Simulation summary

Within r2SCAN+rVV10, P4/nmm InBi(001) on Fm-3m CaSe(100) (remark: this method failed a lab check: work of separation) is found to have an interfacial work of separation of 0.29 J/m2.
Fm-3m LaMg3(100) on P63/mmc Mg(10-10) was studied in r2SCAN+rVV10, where its interfacial work of separation equals 1.55 J/m2, its shortest nearest-neighbor distance across the interface equals 2.88 Å and its contact potential difference Φ(film) − Φ(substrate) equals -0.45 eV.
Within r2SCAN+rVV10, MoCu₂Se₄ (2L) (remark: this method failed a lab check: work of separation) is found to have a work of adhesion of 0.32 J/m2.
Within r2SCAN+rVV10, P6₃/mmc Cr₂AlC(0001) on P6/mmm YCu₅(0001) is found to have an interfacial work of separation of 4.34 J/m2, a shortest nearest-neighbor distance across the interface of 2.50 Å and a contact potential difference Φ(film) − Φ(substrate) of 0.04 eV.